Calculated properties

We ran DFT-r2SCAN on an O vacancy with extra NH, near the a-HfO₂/a-SiO₂ interface (within non-crystalline HfO₂, 1.2 Å from interface no. 1) (remark: one site in one model; its depth differs with its charge; not checked against measurements) and found that its NH-radical binding energy (bound if >0), q = +1 before and after binding is 4.42 eV.
We ran DFT-HSE06 on an O vacancy with extra NH, near the a-SiO₂/a-InGaZnO₄ interface (within non-crystalline SiO₂, 0.3 Å from interface no. 1) (remark: one site in one model; a nearby site is lower; a lower state of another sort isn't counted; the passivant doesn't stay bonded at the defect; includes a wider rearrangement of the stack; not checked against measurements) and found that its NH-radical binding energy (bound if >0), q = +2 before and after binding is 4.03 eV and its energy released on attaching a gas-phase NH radical with EF midway between the VBM and CBM of amorphous InGaZnO₄ is 4.03 eV.